HSE06 (relaxed in HSE06) + transition-state theory with r2SCAN prefactors gives oxygen vacancy in amorphous In–Ga–Zn–O (In:Ga:Zn = 4:1:1) (174-atom sample no. 4) (remark: a learned potential made the glass; not checked against measurements; corrected for the glass's own relaxation) a log10 of the diffusion pre-exponential factor D0 in cm²/s, charge state +2, 100 to 400 °C of -0.1.

HISS + transition-state theory with r2SCAN prefactors predicts that oxygen vacancy in amorphous In–Ga–Zn–O (In:Ga:Zn = 4:2:3) (168-atom sample no. 6) (remark: a learned potential made the glass; not checked against measurements; corrected for the glass's own relaxation) has a log10 of the diffusion pre-exponential factor D0 in cm²/s, charge state +2, 100 to 400 °C of -0.8.